Calculated properties

r2SCAN+rVV10 with independent particles and HSE06's gap, where absorption reaches 1 per μm run on K₂Si₅S₁₁ [P1], gap: HSE06, wavelength: 589, thickness: 500 finished: photon energy at which absorption reaches 1 per μm = 3.72 eV
r2SCAN with independent particles and HSE06's gap, where absorption reaches 1 per μm run on MgZnSi₂P₄ [Pc], gap: HSE06, wavelength: 589, thickness: 500 finished: photon energy at which absorption reaches 1 per μm = 2.86 eV
r2SCAN with independent particles and HSE06's gap, where absorption reaches 1 per μm run on calcite-type AlBO₃, gap: HSE06, wavelength: 589, thickness: 500 (remark: by direct transitions alone, 0.59 eV above the indirect gap) finished: photon energy at which absorption reaches 1 per μm = 8.54 eV
r2SCAN+rVV10 with independent particles and HSE06's gap, where absorption reaches 1 per μm run on AlSiTe₃ [R-3], gap: HSE06, wavelength: 589, thickness: 500 (remark: by direct transitions alone, 0.29 eV above the indirect gap) finished: photon energy at which absorption reaches 1 per μm = 2.10 eV
r2SCAN+U with independent particles and r2SCAN+U's gap, where absorption reaches 1 per μm run on infinite-layer SrFeO₂, gap: own, wavelength: 589, thickness: 500 (remark: by direct transitions alone, 0.71 eV above the indirect gap) finished: photon energy at which absorption reaches 1 per μm = 1.83 eV
r2SCAN+rVV10 with independent particles and HSE06's gap, where absorption reaches 1 per μm run on Ta₃SI₇ [P3m1], gap: HSE06, wavelength: 808, thickness: 500 finished: photon energy at which absorption reaches 1 per μm = 1.34 eV
r2SCAN+rVV10 with independent particles and HSE06's gap, where absorption reaches 1 per μm run on TiSnSe₃ [Pnma], gap: HSE06, wavelength: 589, thickness: 500 (remark: by direct transitions alone, 0.17 eV above the indirect gap) finished: photon energy at which absorption reaches 1 per μm = 0.78 eV
r2SCAN+rVV10 with independent particles and HSE06's gap, where absorption reaches 1 per μm run on ZrSeS2 [P21/m], gap: HSE06, wavelength: 589, thickness: 500 (remark: by direct transitions alone, 0.50 eV above the indirect gap) finished: photon energy at which absorption reaches 1 per μm = 1.78 eV
r2SCAN+rVV10 with independent particles and HSE06's gap, where absorption reaches 1 per μm run on TlPaS₃ [Pm-3m], gap: HSE06, wavelength: 589, thickness: 500 finished: photon energy at which absorption reaches 1 per μm = 2.19 eV
r2SCAN+rVV10 with independent particles and r2SCAN+rVV10's gap, where absorption reaches 1 per μm run on CsYb2Br5 [I4/mcm], gap: own, wavelength: 589, thickness: 500 finished: photon energy at which absorption reaches 1 per μm = 1.19 eV
r2SCAN with independent particles and HSE06's gap, where absorption reaches 1 per μm run on LaRhO3 [Pnma], gap: HSE06, wavelength: 589, thickness: 500 finished: photon energy at which absorption reaches 1 per μm = 2.34 eV
r2SCAN with independent particles and HSE06's gap, where absorption reaches 1 per μm run on ferroelectric orthorhombic HfO₂, gap: HSE06, wavelength: 589, thickness: 500 (remark: by direct transitions alone, 0.33 eV above the indirect gap) finished: photon energy at which absorption reaches 1 per μm = 6.42 eV
r2SCAN+rVV10 with independent particles and HSE06's gap, where absorption reaches 1 per μm run on ZrSe₂S [P2₁/m], gap: HSE06, wavelength: 589, thickness: 500 (remark: by direct transitions alone, 0.38 eV above the indirect gap) finished: photon energy at which absorption reaches 1 per μm = 1.66 eV
r2SCAN with independent particles and HSE06's gap, where absorption reaches 1 per μm run on KTl2BSe3 [P21/m], gap: HSE06, wavelength: 589, thickness: 500 (remark: 0.35 eV above the gap) finished: photon energy at which absorption reaches 1 per μm = 2.15 eV
r2SCAN with independent particles and HSE06's gap, where absorption reaches 1 per μm run on RbBF₄ [I4₁/amd], gap: HSE06, wavelength: 280, thickness: 500 finished: photon energy at which absorption reaches 1 per μm = 11.03 eV
r2SCAN+rVV10 with independent particles and HSE06's gap, where absorption reaches 1 per μm run on vacancy-ordered double perovskite Cs₂HfBr₆ [Fm-3m], gap: HSE06, wavelength: 589, thickness: 500 finished: photon energy at which absorption reaches 1 per μm = 4.53 eV